Simulation summary

Q: What does ωB97M-V/SMD//B3LYP-D4 with no outer waters give for the [Ir(OH)4(H2O)2]⁻ anion in water (octahedral, singlet)?
A: The smallest Wiberg bond order among the Ir–OH bonds is 0.43, the highest WBI among the Ir–OH bonds is 0.53 and the Ir–OH₂ bond order (Wiberg) is 0.27.